First-principles data

Formula; Symmetry; Theory; ΔHf [eV/atom]; observed
Na2Zn2TeO6; C2221; r2SCAN; -1.59; -
thortveitite-type Ca2As2O7; -; r2SCAN; -2.27; -
Ba2Y3Si2O8F5; Pba2; r2SCAN; -3.82; -
CaY2H4O2; I4/mmm; r2SCAN; -1.85; -
Ca-Mg-Pd compound CaMgPd; P-62m; r2SCAN; -0.59; -
La3TaSb5; P63/mcm; r2SCAN+rVV10; -1.05; -
orthorhombic MgGeN2; -; r2SCAN; -0.73; -
In2Si3B2O10; Fdd2; r2SCAN; -2.47; -
LiBO2; P41212; r2SCAN; -2.54; LiBO2 (P21/c): formation enthalpy -1032.2 kJ/mol (298.15 K)
Na2TiWO6 (sodium titanium tungsten oxide); P-1; HSE06; -2.46; -
GaSnSbO6; P312; HSE06; -1.60; -
ScAlGe (scandium aluminum germanide); Cmcm; r2SCAN; -0.64; -
Cs2ZnF4; I4/mmm; r2SCAN+rVV10; -2.90; -
ScFeCoSi2 (scandium iron cobalt silicide); I-4m2; r2SCAN; -0.59; -
RaBaN2H2; P4mm; r2SCAN; -0.67; -
CuIn3S5 (copper indium sulfide); C222; HSE06+D3; -0.58; -